At the optB88-vdW level, Sn_Si in cubic PdSi (space group P2₁3) (site fraction 1/16) shows a density of electronic states g(E) within roughly 0.4 eV on either side of the Fermi level of 0.362 states/eV per atom.
According to DFT-r2SCAN, orthorhombic Ca₂SnGe (space group Amm2) has a density of electronic states g(E) within roughly 0.4 eV on either side of the Fermi level of 0.405 states/eV per atom.
According to DFT-PBE, an atomically thin sheet of MoReSe₃S has a density of electronic states g(E) within roughly 0.4 eV on either side of the Fermi level of 0.413 states/eV per atom and an enthalpy of mixing from the two-dimensional end members MoReS₄ and MoReSe₄ of the same structure type of 7.198 meV atom⁻¹.
According to DFT-PBEsol, neutral Si_Mg in monoclinic MgB₂Si₂ (space group P2₁/c) (30-atom simulation cell) has a density of electronic states g(E) within roughly 0.4 eV on either side of the Fermi level of 0.297 states/eV per atom.
According to DFT-PBEsol, hexagonal SrCuP (space group P6₃/mmc) has a density of electronic states g(E) within roughly 0.4 eV on either side of the Fermi level of 0.151 states/eV per atom.
At the PBE+D3(BJ) level, a neutral Mo vacancy (site 1 of 2) in Nb2Mo2Se5Te3 (space group Pm) (24-atom cell) (remark: doubtful: the average over energy may be far from the value at the Fermi level itself, and can even change the other way) shows a density of electronic states g(E) within roughly 0.4 eV on either side of the Fermi level of 0.662 states/eV per atom.
At the DFT-PBE level, monoclinic Ta₂Nb₄CN₂ (space group C2) shows a density of electronic states g(E) within roughly 0.4 eV on either side of the Fermi level of 0.366 states/eV per atom and a ΔE_mix vs. P3̄1m Ta₆CN₂ and P3̄1m Nb₆CN₂ of -3.983 meV atom⁻¹.
According to DFT-PBE, monoclinic PtPdSi₂ (space group P2₁/m) (with -3% equibiaxial strain parallel to (010) in the ordered crystal's frame) has a density of electronic states g(E) within roughly 0.4 eV on either side of the Fermi level of 0.233 states/eV per atom.
According to r²SCAN+D3(BJ), As_S in trigonal TaMoSSe₃ (space group P3m1) (site fraction 1/4) has a density of electronic states g(E) within roughly 0.4 eV on either side of the Fermi level of 0.343 states/eV per atom.
According to PW91, F substituting for S (next to 3 Cu) in K2CuTiS4 (space group P-6m2) (1 in 16) has a density of electronic states g(E) within roughly 0.4 eV on either side of the Fermi level of 0.411 states/eV per atom, a M_tot per cell of 0.005 Bohr magnetons and a maximum spin magnetic moment on a single atom of 0.001 Bohr magnetons.
At the optB88-vdW level, In_Mo in trigonal WMoC₂ (space group P3̄m1) (with 25% indium) shows a density of electronic states g(E) within roughly 0.4 eV on either side of the Fermi level of 0.312 states/eV per atom.
At the DFT-r2SCAN level, neutral V_Si (site 4 of 5) in monoclinic Si₅C₄Ge (space group Cm) (30-atom simulation cell) shows a density of electronic states g(E) within roughly 0.4 eV on either side of the Fermi level of 0.087 states/eV per atom.
According to DFT-r2SCAN, neutral Cᵢ in cubic Zr₄CN₃ (space group Pm3̄m) (32-atom simulation cell) has a density of electronic states g(E) within roughly 0.4 eV on either side of the Fermi level of 0.250 states/eV per atom.
At the DFT-r2SCAN level, neutral V_In (6-fold site) in trigonal Ni₂In₃ (space group P3̄m1) (30-atom simulation cell) shows a density of electronic states g(E) within roughly 0.4 eV on either side of the Fermi level of 0.382 states/eV per atom.
At the DFT-PBEsol level, orthorhombic Ge₃Si₃C₂ (space group Pmm2) (remark: doubtful: the average over energy may be far from the value at the Fermi level itself, and can even change the other way) shows a density of electronic states g(E) within roughly 0.4 eV on either side of the Fermi level of 0.167 states/eV per atom.
At the DFT-PBEsol level, Zn_Ni (next to 4 Mn and 8 Ni) in tetragonal MnPdNi₆ (space group P4/mmm) (with 16.7% zinc) shows a density of electronic states g(E) within roughly 0.4 eV on either side of the Fermi level of 1.230 states/eV per atom, a spin polarization near the Fermi level of -20.84 %, a M_tot per cell of 5.451 Bohr magnetons and a maximum spin magnetic moment on a single atom of 3.058 Bohr magnetons.
At the DFT-r2SCAN level, Ag_Fe (next to 4 Fe, 4 Ni and 4 Pt) in tetragonal Fe₅Co₂Pt₂Ni (space group P4/mmm) (with 20% silver) shows a density of electronic states g(E) within roughly 0.4 eV on either side of the Fermi level of 0.543 states/eV per atom, a spin polarization near the Fermi level of -51.05 %, a M_tot per cell of 16.81 Bohr magnetons and a maximum spin magnetic moment on a single atom of 3.157 Bohr magnetons.
According to DFT-PBEsol, Se_P in trigonal Ga₂NP (space group P3m1) (site fraction 1/9) (remark: doubtful) has a density of electronic states g(E) within roughly 0.4 eV on either side of the Fermi level of 0.077 states/eV per atom.
According to rev-vdW-DF2, W_Mo in cubic Mo (space group Im3̄m) (site fraction 1/32) has a density of electronic states g(E) within roughly 0.4 eV on either side of the Fermi level of 0.686 states/eV per atom.
At the DFT-r2SCAN level, Ti substituting for V in rock-salt VC (space group Fm-3m) (25% Ti) shows a density of electronic states g(E) within roughly 0.4 eV on either side of the Fermi level of 0.480 states/eV per atom.
At the DFT-PBE level, W substituting for Mo (site 3 of 3) in Ti3Mo3Al2C4 (space group P3m1) (1 in 12) shows a density of electronic states g(E) within roughly 0.4 eV on either side of the Fermi level of 0.424 states/eV per atom.
At the SCC-DFTB (tight binding) level, a neutral Ag vacancy (site 1 of 2) in 4H-Ag (space group P63/mmc) (36-atom cell) shows a density of electronic states g(E) within roughly 0.4 eV on either side of the Fermi level of 0.353 states/eV per atom.
According to revTPSS, Ir substituting for Ru in Ru2CoNiAl4 (space group Cmmm) (12.5% Ir) has a density of electronic states g(E) within roughly 0.4 eV on either side of the Fermi level of 0.437 states/eV per atom.
According to DFT-PBEsol, monoclinic Sn₄S₃Se₃Te₂ (space group Pm) has a density of electronic states g(E) within roughly 0.4 eV on either side of the Fermi level of 0.197 states/eV per atom.
According to r²SCAN+SOC, neutral V_C (next to 4 Ti and 2 W) in orthorhombic Ti₃WC₂ (space group Ima2) (24-atom simulation cell) has a density of electronic states g(E) within roughly 0.4 eV on either side of the Fermi level of 0.620 states/eV per atom.
According to PBE+D3(BJ), Ta_Nb in hexagonal NbMoS₄ (space group P6̄m2) (site fraction 1/4) has a density of electronic states g(E) within roughly 0.4 eV on either side of the Fermi level of 0.351 states/eV per atom.
According to DFT-PBEsol, Ti substituting for Zr in α-Zr (space group P63/mmc) (1 in 36) has a density of electronic states g(E) within roughly 0.4 eV on either side of the Fermi level of 1.181 states/eV per atom.
According to DFT-PBEsol, a neutral Ta-on-Si antisite in TaSiC2 (space group P63mc) (32-atom cell) has a density of electronic states g(E) within roughly 0.4 eV on either side of the Fermi level of 0.374 states/eV per atom.
At the LAK level, a neutral Sn vacancy (site 1 of 2) in AuSn2 (space group Pbca) (24-atom cell) shows a density of electronic states g(E) within roughly 0.4 eV on either side of the Fermi level of 0.326 states/eV per atom.
According to r²SCAN+D3(BJ)-ATM, orthorhombic Mo₃ReS₈ (space group Pmm2) has a density of electronic states g(E) within roughly 0.4 eV on either side of the Fermi level of 0.235 states/eV per atom.
At the DFT-PBE level, V3Al (space group Pm-3n) shows a density of electronic states g(E) within roughly 0.4 eV on either side of the Fermi level of 1.397 states/eV per atom, a spin polarization near the Fermi level of -11.41 % and a maximum spin magnetic moment on a single atom of 0.328 Bohr magnetons.
According to DFT-PBE, Zn_Al (next to 8 Al and 4 Ta) in tetragonal TaNbAl₆ (space group P4/mmm) (with 8.33% zinc) has a density of electronic states g(E) within roughly 0.4 eV on either side of the Fermi level of 0.226 states/eV per atom.